First-principles data

InGaZnO4 with an amorphous structure, Zn atom (bonded to 4 O; 3.68 Å from the defect) at an O vacancy (charge 0; the missing O was bonded to 2 Ga and 1 Zn; nearest metals Ga at 1.4 Å, Ga at 1.5 Å, Zn at 2.8 Å, In at 2.9 Å and In at 3.4 Å) by HSE06 on r²SCAN geometries (remark: such values missed their lab check; a learned potential made the glass; includes a lasting rearrangement of the glass) → electric quadrupole interaction constant C_Q(⁶⁷Zn) 25.0 MHz